Simulation summary

| crystal | case | functional | remark | reaction energy from total electronic energies [eV] | reaction free energy ΔG(T = 200 °C, p_i = 1 bar for each gas) [eV] | reaction free energy ΔG(T = 300 °C, p_i = 1 bar for each gas) [eV] | reaction free energy ΔG(T = 400 °C, p_i = 1 bar for each gas) [eV] |
|---|---|---|---|---|---|---|---|
| reaction Ir(acac)3(g) + 24 H2O(g) → Ir(s) + 15 CO2(g) + 69/2 H2(g) | acac: acetylacetonate | optB88-vdW//rev-vdW-DF2 | this method missed its lab check, putting depositions too far uphill | 11.40 | -8.12 | -10.86 | -13.70 |
| reaction MoO2Cl2(g) + H2O(g) → Mo(s) + 3/2 O2(g) + 2 HCl(g) | - | rev-vdW-DF2 | this method missed its lab check, putting depositions too far uphill | 7.78 | 6.69 | 6.50 | 6.32 |
| reaction 3/2 RhSi(s) + SiH2Cl2(g) → 1/2 Rh3Si4(s) + 1/2 SiCl4(g) + H2(g) | - | r²SCAN+rVV10//rev-vdW-DF2 | not checked against measurements | -0.13 | -0.31 | -0.34 | -0.37 |
| reaction Ru(cymene)(tmm)(g) + 28 O3(g) → Ru(s) + 14 CO2(g) + 10 H2(g) + 28 O2(g) | cymene: p-cymene, tmm: trimethylenemethane | r²SCAN+rVV10//rev-vdW-DF2 | this method missed its lab check, putting depositions too far uphill | -103.62 | -119.78 | -122.87 | -125.94 |